Calculated properties

- Au4CrPd4 (I4/mmm, #139): BEEF-vdW (remark: not the ground state) density of states within about 0.2 eV of the Fermi energy 0.636 states/eV per atom, spin polarization near the Fermi level 44.34 %, highest spin magnetic moment among all atomic sites 3.423 μB
- Mg2Pd3Sn2 (R3m, #160), (11-20) slab, 6.7 Å film: r²SCAN density of states within about 0.2 eV of the Fermi energy 0.443 states/eV per atom
- Ge2Ni3SiTi3 (P-62m, #189), (10-10) slab, 5.3 Å film: r²SCAN density of states within about 0.2 eV of the Fermi energy 1.150 states/eV per atom
- AgMgSn (I4/mmm, #139): LDA (remark: doubtful) density of states within about 0.2 eV of the Fermi energy 0.369 states/eV per atom
- Al4Ti2Y (I4/mmm, #139): r²SCAN density of states within about 0.2 eV of the Fermi energy 0.894 states/eV per atom
- CrV3W (C2/m, #12), (001) slab, 11.7 Å film: r2SCAN+rVV10 density of states within about 0.2 eV of the Fermi energy 0.934 states/eV per atom
- Au2Cu (P-62m, #189), (10-10) slab, 6.5 Å film: vdW-DF-C09 density of states within about 0.2 eV of the Fermi energy 0.305 states/eV per atom
- VMoRu (P4/nmm): PBEsol density of states within about 0.2 eV of the Fermi energy 0.732 states/eV per atom
- Pd5Pt (C2/m, #12), (010) slab, 8.2 Å film: r²SCAN density of states within about 0.2 eV of the Fermi energy 2.089 states/eV per atom
- BaCuZn2 (R-3m, #166), (11-20) slab, 8.5 Å film: HSE06 density of states within about 0.2 eV of the Fermi energy 0.544 states/eV per atom
- Au3InMg4 (R-3m, #166): HSE06 density of states within about 0.2 eV of the Fermi energy 0.238 states/eV per atom
- Sc3PdNi2 (P4/mmm), (110) surface, 8.9 Å film: r²SCAN density of states within about 0.2 eV of the Fermi energy 0.613 states/eV per atom
- Au2MnSn6 (Immm, #71), (001) slab, 21.4 Å film: r²SCAN density of states within about 0.2 eV of the Fermi energy 0.433 states/eV per atom, spin polarization near the Fermi level -10.61 %, highest spin magnetic moment among all atomic sites 3.411 μB
- Hf2NbGa (P4/mmm), (110) surface, 12.1 Å film: HISS density of states within about 0.2 eV of the Fermi energy 0.806 states/eV per atom
- GeMo2Si3 (P4mm, #99), (110) slab, 9.1 Å film: rev-vdW-DF2 density of states within about 0.2 eV of the Fermi energy 0.485 states/eV per atom
- RhSn2 (Fm-3m): r²SCAN density of states within about 0.2 eV of the Fermi energy 0.372 states/eV per atom, mean magnitude of the group velocity on the Fermi surface 8.635 10⁵ m/s